With PBEsol ΔSCF on r2SCAN+rVV10 geometries, we obtain for a C atom (in CH3AlCl; bonded to 3 H and Al) of reacted AlMe2Cl (split into CH3AlCl (on O) and CH3 (on Si)) on dehydrated amorphous SiO₂ with strained, exposed Si sites and 1.4 free OH/nm² (coverage 0.69 per nm²) (remark: its lab check passed, but had no case like this; one small patch, and a learned potential made the glass; the surface is metastable, as it has a lower form; other products may be lower) a C 1s core-level binding energy (CLBE, from the surface's pre-adsorption vacuum level, aligned to one measured peak) of 290.09 eV.